Computed values

Task: estimate the DFT (r2SCAN) result for YPtZn2Ga [Imm2, orthorhombic].
Answer: EFG Vzz (Pt) -16.8 ×10²¹ V/m² and η of the EFG at Pt 0.48

Task: estimate the DFT (r2SCAN) result for LaMgIrSi2 [I-4m2, tetragonal].
Answer: EFG Vzz (Ir) -8.62 ×10²¹ V/m², η of the EFG at Ir 0.00, absolute value of the nuclear quadrupole coupling constant of iridium 170 MHz and maximum iridium nuclear quadrupole resonance (NQR) frequency 85.0 MHz

Q: What does r2SCAN+rVV10 give for Co3IrSe8 [C2/m, monoclinic]?
A: The EFG Vzz (Ir) is 1.54 ×10²¹ V/m², the η of the EFG at Ir is 0.68, the absolute value of the nuclear quadrupole coupling constant of iridium is 30.4 MHz and the maximum iridium nuclear quadrupole resonance (NQR) frequency is 16.4 MHz.

Task: estimate the DFT (r2SCAN) result for ordered Hf0.5Ti0.5FeIrAl [P-4m2, tetragonal].
Answer: EFG Vzz (Ir) 0.74 ×10²¹ V/m² and η of the EFG at Ir 0.45

Q: What does r2SCAN+rVV10 give for ordered Hg0.5Cd0.5Te [P3m1, trigonal]?
A: The EFG Vzz (Hg) is -0.31 ×10²¹ V/m², the η of the EFG at Hg is 0.00, the absolute value of the nuclear quadrupole coupling constant of mercury is 2.92 MHz and the maximum mercury nuclear quadrupole resonance (NQR) frequency is 1.46 MHz.

Q: What does DFT (r2SCAN) give for BaAu2 [P6/mmm, hexagonal]?
A: The EFG Vzz (Au) is 26.7 ×10²¹ V/m² and the η of the EFG at Au is 0.00.

Q: What does DFT (r2SCAN) give for Sc2IrAl8 [P4/mmm, tetragonal]?
A: The EFG Vzz (Ir) is 6.30 ×10²¹ V/m² and the η of the EFG at Ir is 0.00.

Task: estimate the r2SCAN+rVV10 result for AgHg2GaSe4 [I-42m, tetragonal].
Answer: EFG Vzz (Hg) -1.62 ×10²¹ V/m², η of the EFG at Hg 0.00, absolute value of the nuclear quadrupole coupling constant of mercury 15.1 MHz and maximum mercury nuclear quadrupole resonance (NQR) frequency 7.57 MHz

Q: What does DFT (r2SCAN) give for CoIr3 [Pm-3m, cubic]?
A: The EFG Vzz (Co) is -0.55 ×10²¹ V/m², the maximum cobalt nuclear quadrupole resonance (NQR) frequency is 1.19 MHz, the EFG Vzz (Ir) is -9.12 ×10²¹ V/m² and the η of the EFG at Ir is 0.02.

Q: What does DFT (r2SCAN) give for Ir2CuB [Cmcm, orthorhombic]?
A: The EFG Vzz (Ir) is -15.2 ×10²¹ V/m², the η of the EFG at Ir is 0.23, the absolute value of the nuclear quadrupole coupling constant of iridium is 299 MHz and the maximum iridium nuclear quadrupole resonance (NQR) frequency is 151 MHz.

Task: estimate the DFT (r2SCAN) result for Rh2IrAl8 [Cm, monoclinic].
Answer: EFG Vzz (Ir) -15.9 ×10²¹ V/m², η of the EFG at Ir 0.95, absolute value of the nuclear quadrupole coupling constant of iridium 314 MHz and maximum iridium nuclear quadrupole resonance (NQR) frequency 179 MHz

Task: estimate the DFT (r2SCAN) result for Zr5Ti4Ir4 [I4/m].
Answer: EFG Vzz (Ir) 16.5 ×10²¹ V/m² and η of the EFG at Ir 0.49

Task: estimate the DFT (r2SCAN) result for HfRhIrGa [I-4m2, tetragonal].
Answer: EFG Vzz (Hf) -4.08 ×10²¹ V/m², absolute value of the nuclear quadrupole coupling constant of hafnium 332 MHz and maximum hafnium nuclear quadrupole resonance (NQR) frequency 71.2 MHz

Q: What does DFT (r2SCAN) give for Ac2PtZn3 [Pmm2]?
A: The EFG Vzz (Pt) is 37.0 ×10²¹ V/m² and the η of the EFG at Pt is 0.16.

Task: estimate the DFT (r2SCAN) result for Y4C2Bi [Cmcm].
Answer: EFG Vzz (C) -0.45 ×10²¹ V/m², η of the EFG at C 0.70, EFG Vzz (Bi) -14.1 ×10²¹ V/m², η of the EFG at Bi 0.27, absolute value of the nuclear quadrupole coupling constant of bismuth 144 MHz and maximum bismuth nuclear quadrupole resonance (NQR) frequency 23.9 MHz

Task: estimate the DFT (r2SCAN) result for FeOsTe4 [P2/m, monoclinic].
Answer: EFG Vzz (Os) -11.6 ×10²¹ V/m², η of the EFG at Os 0.39, absolute value of the nuclear quadrupole coupling constant of osmium 241 MHz and maximum osmium nuclear quadrupole resonance (NQR) frequency 124 MHz

Task: estimate the DFT (r2SCAN) result for TiRuRhIr [Pmmm, orthorhombic].
Answer: EFG Vzz (Ru) -0.54 ×10²¹ V/m² and η of the EFG at Ru 0.47

Task: estimate the DFT (r2SCAN) result for Y3Pt2Au [P4/mmm].
Answer: EFG Vzz (Pt) -2.35 ×10²¹ V/m², η of the EFG at Pt 0.00, EFG Vzz (Au) 3.61 ×10²¹ V/m², η of the EFG at Au 0.00, absolute value of the nuclear quadrupole coupling constant of gold 47.8 MHz and maximum gold nuclear quadrupole resonance (NQR) frequency 23.9 MHz

Q: What does r2SCAN+rVV10 give for FrIrCl6 [R-3m, rhombohedral]?
A: The EFG Vzz (Ir) is 8.82 ×10²¹ V/m², the η of the EFG at Ir is 0.00, the absolute value of the nuclear quadrupole coupling constant of iridium is 174 MHz and the maximum iridium nuclear quadrupole resonance (NQR) frequency is 87.0 MHz.

Q: What does r2SCAN+U+rVV10 give for CuOs2F12 [P-1, triclinic]?
A: The EFG Vzz (Cu) is 25.0 ×10²¹ V/m², the EFG Vzz (Os) is -8.30 ×10²¹ V/m² and the η of the EFG at Os is 0.79.

Task: estimate the DFT (r2SCAN) result for La5Au3 [P63/mcm].
Answer: EFG Vzz (Au) -11.4 ×10²¹ V/m², η of the EFG at Au 0.80, absolute value of the nuclear quadrupole coupling constant of gold 150 MHz and maximum gold nuclear quadrupole resonance (NQR) frequency 82.9 MHz

Task: estimate the DFT (r2SCAN) result for TiTa5Ir2 [P-4m2].
Answer: EFG Vzz (Ir) 3.75 ×10²¹ V/m² and η of the EFG at Ir 0.83

Task: estimate the DFT (r2SCAN) result for Zr2NbPt [P4/mmm, tetragonal].
Answer: EFG Vzz (Pt) 29.8 ×10²¹ V/m² and η of the EFG at Pt 0.00

Task: estimate the DFT (r2SCAN) result for HgInF [P4/nmm, tetragonal].
Answer: EFG Vzz (Hg) 4.47 ×10²¹ V/m², η of the EFG at Hg 0.00, absolute value of the nuclear quadrupole coupling constant of mercury 41.8 MHz and maximum mercury nuclear quadrupole resonance (NQR) frequency 20.9 MHz